First-principles data

diamond cubic Si (space group Fd-3m), N on Si's site next to interstitial O, charge 0, C1 symmetry, atom: the defect's O, with 2 Si as neighbours by DFT (r2SCAN) → Si–O–Si bond angle 151 °